First-principles data

clean tungsten (110) surface, reaction Mo(CO)6 → Mo(CO)5* + CO* at a full inhibitor layer of aniline (bound by aniline → C6H6N* + ½ H2; 2.7 per nm²), supercell area of 1.48 nm² | r²SCAN+rVV10 (remark: not checked against measurements; the top may be a constrained point on the way into the layer) | TS energy relative to separated reactants: -0.12 eV | transition-state destabilization by the inhibitor (positive if raised), inhibited minus uninhibited surface at their respective best sites: 5.48 eV
a-HfO2 with an OH site density of 6.7 sites/nm², reaction Hf(NEtMe)4 → HfC12H32N4(H)* (in which the surface's O-H bond parts, with what it took from the surface in brackets; Hf(NEtMe)4 = tetrakis(ethylmethylamido)hafnium) at a full inhibitor layer of butanethiol (bound by BuSH + OH* → C4H9S* + H2O; 3.3 per nm²), in-plane cell area 1.19 nm², pressure of the gas 10 Pa | transition-state theory on r²SCAN+rVV10 (remark: not checked against measurements; from a constrained structure, not a true saddle; one patch of a glass that a learned potential made; the top may be a constrained point on the way into the layer; with estimated vibrations) | log10 of the reverse rate constant in s⁻¹ at 250 °C: 0.8
bare Ru(0001), reaction C4H7O2* + H2O → nPrCOOH + OH* at a full inhibitor layer of butanoic acid (bound by nPrCOOH → C4H7O2* + ½ H2; 6.3 per nm²), 1.57 nm² cell | rev-vdW-DF2//r²SCAN+rVV10 (remark: r2SCAN+rVV10 missed its lab check on layers' densities and losses; includes a rearrangement of the surface; the saddle may be that of another motion) | barrier height measured from the adsorbed state: 1.13 eV
a-SiO2 with an OH site density of 4.1 sites/nm², hydridodimethylaluminium adsorbed, supercell area of 1.45 nm² | optB88-vdW//r²SCAN+rVV10 (remark: not checked against measurements; one patch of a glass that a learned potential made; the slab has a lower form) | non-dissociative adsorption energy (negative if bound): -1.30 eV
clean copper (111) surface, reaction Ir(MeCp)(chd) → Ir(chd)* + MeCp* (Ir(MeCp)(chd) = (1,3-cyclohexadiene)(methylcyclopentadienyl)iridium) at a full inhibitor layer of aniline (bound by aniline → C6H6N* + ½ H2; 5.4 per nm²), in-plane cell area 1.48 nm², pressure of the gas 10 Pa | transition-state theory on rev-vdW-DF2//r²SCAN+rVV10 (remark: not checked against measurements; a surface atom is drawn up, over an unknown barrier; from a constrained structure, not a true saddle; the final products' energy is unknown; with estimated vibrations) | log10 of the site-normalized net reaction rate in s⁻¹ at 150 °C, with competing channels neglected: -37.6 | log10 of the site-normalized net reaction rate in s⁻¹ at 250 °C, with competing channels neglected: -30.5 | log10 of the site-normalized net reaction rate in s⁻¹ at 350 °C, with competing channels neglected: -25.7
bare (100) face of TiN, reaction [C6H6N]* + TiI4 → I* + [C6H6N]TiI3* at a full inhibitor layer of aniline (bound by aniline → C6H6N* + ½ H2; 4.5 per nm²), supercell area of 1.78 nm² | r²SCAN+rVV10 (remark: not checked against measurements; a higher saddle may lie on the way; from a constrained structure, not a true saddle) | TS energy relative to separated reactants: 1.61 eV | barrier height measured from the adsorbed state: 2.14 eV
amorphous Al2O3 with 7.2 OH per nm², reaction Ru(acac)3 → Ru(acac)2* + acac* (Ru(acac)3 = tris(acetylacetonato)ruthenium), 2.22 nm² cell, gas at 10 Pa | transition-state theory on optB88-vdW//r²SCAN+rVV10 (remark: r2SCAN+rVV10 missed its lab check on sticking probabilities; a lower, reacted state exists; one patch of a glass that a learned potential made; the product can fall back, so it assumes a further step that takes 1 s; the slab has a lower form; with estimated vibrations) | log10 of the site-normalized net reaction rate in s⁻¹ at 150 °C, with competing channels neglected: -14.9 | log10 of the site-normalized net reaction rate in s⁻¹ at 250 °C, with competing channels neglected: -13.1 | log10 of the site-normalized net reaction rate in s⁻¹ at 350 °C, with competing channels neglected: -13.9 | log10 of the site-normalized net reaction rate in s⁻¹ at 450 °C, with competing channels neglected: -14.4
a-Si3N4 with 4.3 NH2/nm² and 4.3 NH/nm², reaction NH2* + ethanedithiol → C2H5S2* + NH3 (ethanedithiol = 1,2-ethanedithiol), in-plane cell area 1.16 nm², pressure of the gas 10 Pa | transition-state theory on ωB97M-V//r²SCAN+rVV10 (remark: not checked against measurements; its edge-sharing tetrahedra may be unusually reactive; one patch of a glass that a learned potential made; the slab has a lower form) | Arrhenius activation energy for product desorption into the gas phase at 250 °C: 0.41 eV | log10 of the first-order rate constant for desorption of the gaseous product in s⁻¹ at 250 °C: 10.8